Computed values

| Formula | Space group | System | Method | Remark | Result |
|---|---|---|---|---|---|
| reaction chd* → cyclo[CH2CHCHCHCHCH]* + H* on Mo(110) precovered with 2.3 (Cp) per nm² | - | 1.75 nm² cell, chd: 1,3-cyclohexadiene | harmonic transition-state theory on RPBE//rev-vdW-DF2 | any barrier to entering the layer is left out; may be too fast, as any rise to the separated fragments isn't counted | log10(sr) at 300 °C, with sr the reactive sticking coefficient without blocking by the layer -6.9 |
| amorphous InGaZnO4 quenched at 270 K/ps | - | O atom (bonded to 1 In, 1 Ga and 2 Zn; 3.79 Å from the defect) at interstitial H (charge -1; as a hydroxyl; nearest metals In at 2.4 Å, In at 2.6 Å, Zn at 2.6 Å, Zn at 2.8 Å and Ga at 2.9 Å) | LAK on r²SCAN geometries | such values missed their lab check; a learned potential made the glass; it may ionize in a larger cell; metals trap two of the electrons, and in HSE06 such forms are almost never as stable as charge +1; includes a lasting rearrangement of the glass | ¹⁷O C_Q 3.17 MHz |
| Si(100)-(2×1), with one H on each dimer atom | - | C atom (in C5H5Mn; bonded to H, 2 C and Mn; one of 5 alike) of the adsorbed product of the step Si-H* + MnCp2 → Si-Mn(C5H5)* + CpH, coverage 0.85 per nm² | HSE06 ΔSCF on r²SCAN+rVV10 geometries | its lab check passed, but had no case like this; the product may have lower forms | C 1s core-level binding energy (CLBE, from the surface's pre-adsorption vacuum level, aligned to one measured peak) 289.74 eV |
| amorphous Ga-Zn-O with Ga:Zn = 1:2 | - | O atom (bonded to 1 Ga and 2 Zn at 1.86 to 2.00 Å), defect-free, quenched sample 6 | r²SCAN with semicore states | such values missed their lab check; a learned potential made the glass | ¹⁷O C_Q 5.00 MHz |
| alpha-quartz SiO2 | - | nearest-neighbor B(Si)–Cu(i) pair, net spin 1 μB at charge +1 and 0 μB at charge 0 | HISS | such values missed their lab check | free-to-bound emission linewidth at 0 K (electron capture in charge state +1) 0.57 eV; emission FWHM at 0 K for hole capture in charge state 0 0.55 eV |
| tetragonal SrTiO3 | I4/mcm | Ir on Ti's site, charge 0, spin 1/2, about C1 symmetry, nucleus: O with 2 Ti at 1.88 to 2.03 Å and 2 Sr at 2.67 to 2.69 Å, 4.44 Å from the atom with the most spin | r²SCAN on HSE06 geometries | some of the distortion may be the host's own; in a test radical the isotropic part was over 25% off the all-electron value | ¹⁷O hyperfine coupling (Axx + Ayy + Azz)/3 -1.48 MHz; anisotropic part b of the ¹⁷O hyperfine interaction (A∥ = a_iso + 2b) -1.57 MHz |
| a single Mn adatom on bare WC(0001), ending in W | - | - | transition-state theory on r²SCAN+rVV10 | this method missed its lab check on barriers; functionals disagree on its spin; only a scale, as the barrier is under 3 kT | single-path hopping rate in the most favorable direction at 250 °C 1.1e+11 s⁻¹; single-path hopping rate in the most favorable direction at 400 °C 1.9e+11 s⁻¹ |
| gaseous GaOF | - | name: fluorooxogallium | binary-encounter-Bethe (BEB) theory on G0W0 levels//ωB97X-D3(BJ) | not checked against measurements | total ionization cross section at an incident electron energy of 12 eV 0.147 Å²; total ionization cross section at an incident electron energy of 15 eV 0.684 Å²; total ionization cross section at an incident electron energy of 20 eV 1.74 Å²; total ionization cross section at an incident electron energy of 30 eV 3.35 Å²; total ionization cross section at an incident electron energy of 50 eV 5.04 Å²; total ionization cross section at an incident electron energy of 70 eV 5.68 Å² |
| slab model of the monoclinic Hf0.5Zr0.5O2 (-111) surface (P21/c, free-standing, 6 cation layers) | - | Hf and Zr in alternate planes, bare, doped with 1 Ta for Hf and 1 N for O per 44 Å² cell, dopants in the middle layers | r²SCAN+rVV10 | not checked against measurements; the k-mesh can miss a band edge | ionisation energy on the higher-vacuum-level side 6.87 eV; IP (surface with the lower vacuum level) 6.71 eV; electron affinity of the surface with the higher vacuum level 3.12 eV; lower-vacuum-level-side electron affinity 2.96 eV; calculated bandgap energy (counting any surface states) 3.76 eV |
| the reaction MoF6* → MoF5* + F* on Si-terminated Mo3Si(110) precovered with 17.7 Mo per nm² | - | 1.35 nm² cell | RPBE//rev-vdW-DF2 | it may split as it lands; no saddle, as the path falls straight to the products | energy of the highest point on the proposed path relative to the adsorbed reactant 0.02 eV |
| a-SnO2 | - | one Kr atom, at one cell's bottleneck, in a ring of 6 Sn and 6 O atoms, centred 1.59 Å from the nearest atom of the undisturbed glass, closest contact Kr to O 2.48 Å | PBE0-D3(BJ) on r²SCAN+rVV10 geometries | not checked against measurements; a learned potential made the glass; bonds of the glass change; a lower path may be missing | Ea for permeation (highest transition state on the easiest route through the glass vs. the free gas) 6.26 eV; diffusion activation energy ED (maximum along the most favourable pathway through the glass, measured from the most stable site) 4.17 eV |
| antipolar Pbca Hf0.5Zr0.5O2 (100) slab in vacuum (6 cation layers) | - | indexed on a 10.0 × 5.2 × 5.1 Å cell, Hf and Zr in alternate planes, with 1 × (O replaced by NH) on each face per 27 Å² cell | r²SCAN+rVV10 | not checked against measurements; the bare film is only metastable; sensitive to the arrangement of H | ΔIP vs. bare film (bulk VBM reference, mean of both surfaces) -0.84 eV |
| reaction of aqueous HCl with Ga(OH)2(H2O)-OZn(OH)(H2O)2 (a model cluster for oxides of In, Ga, Zn or Sn, including IGZO and ITO) that breaks the Ga-O bond | - | 3 further explicit waters, etchant at 1 mol/L, its parts already together, an alternative to the lowest path found, a path on which the metal first binds the new group | ωB97M-V/SMD//B3LYP-D4 | this method missed its lab check; the metal has fewer neighbors than in many solids, so may react far more easily than its film; the metal may hold too few waters; ωB97M-V's barriers on metals are below measured ones; forms with a further bridge, which can be much lower, were left out | Gibbs free energy barrier at 25 °C (largest rise from the reactants or any preceding minimum) 56.8 kJ/mol |
| clean MgO(100) surface | - | surface O atom (bonded to O and 3 Mg; 1.0 Å below the adsorbate-free surface's top heavy atom) beside reacted XeF2 (split into Xe (with no bond to the surface) and 2 × F (on Mg)), coverage 0.71 per nm² | r²SCAN+rVV10 | other products may be lower | bonded O–O distance 1.49 Å; distance from O to its nearest bonded Mg neighbour 1.93 Å; largest bonded O–Mg distance 2.38 Å |
| tetragonal MgZnSe2 | P-4m2 | Ta(Mg) defect, an ordered alloy | r²SCAN+rVV10 with HSE06 band edges | spin-orbit coupling matters here, and is left out; less sure for a partly filled d or f shell; the host's gap may be too narrow | E(2+/+) - E_VBM 1.30 eV; E_CBM - E(2+/+) 1.65 eV |
| amorphous In-Ga oxide (In:Ga = 1:5) | - | Ga atom (bonded to 4 O; 3.45 Å from the defect) at interstitial H (charge -1; as H on metal; nearest metals In at 1.8 Å, In at 2.0 Å, Ga at 2.8 Å, Ga at 2.8 Å and In at 3.2 Å) | r2SCAN | such values missed their lab check; a learned potential made the glass; usually not the lowest form at this charge; includes a lasting rearrangement of the glass; the sign means little, as η is near 1 | quadrupole interaction constant C_Q of the ⁷¹Ga nucleus 18.2 MHz; quadrupolar asymmetry 0.98 |